At the r²SCAN+U level, Ba2FeTaO6 in Fm-3m (at 600 K) shows a size of cubic forces relative to harmonic forces in per cent for classical thermal motion of 21, a 4ph percentage of the scattering rate of heat-carrying modes of 12 and a percent of lattice heat conduction due to interband phonon tunneling of 16.